First-principles data

wurtzite ZnO co-doped with Na (4.17% of cation sites) and Ga (4.17% of cation sites) (stress-free, one quasi-random Zn44Na2Ga2O48 cell) was studied in r2SCAN+rVV10 (remark: this method missed its lab check), where its ε_∞,⊥ equals 4.28 and its ε_∞ parallel to c equals 4.33.